formula; symmetry; system; theory; result
AsB₂P; P4̄m2; -; DFT (PBEsol); "median photon energy of the optical transitions 5.702 eV; mixing energy relative to BP and BAs in the F4̄3m structure 14.39 meV/atom"
Co₂FeNi; P4mm; (110) slab, 7.0 Å film; DFT (PBEsol); "nearest-neighbor distance averaged over all atoms 2.400 Å; slab thickness d between the centres of the outermost atoms 5.242 Å; smallest interatomic separation 2.375 Å"
2H-NbSe2; P63/mmc; -; PBEsol+SOC; mean density of states in a window of roughly ±0.4 eV centred on E_F 0.734 states/eV per atom
Co₂La₄Mg₃; P2/m; neutral Mg-site vacancy (10-fold site), 36-atom cell; AM05; mean density of states in a window of roughly ±0.4 eV centred on E_F 0.971 states/eV per atom